compound; space group; method; specific heat cv at 298 K [J/(g K)]
Pb2HgO2I2; C2/m; r2SCAN+rVV10; 0.180
BaB2Se6; Cmce; r²SCAN; 0.306
SrMgBiF; P4/nmm; r2SCAN+rVV10; 0.277
ZrGeTeSe3; Cmc2_1; r2SCAN+rVV10; 0.269
MgZrIrIn; F-43m; r²SCAN; 0.221
Cd2UO5; C2/c; r²SCAN; 0.305
Ba3Hf2TiO9; P-3m1; r²SCAN; 0.322
Y2Pd2O7; Fd-3m; r²SCAN; 0.408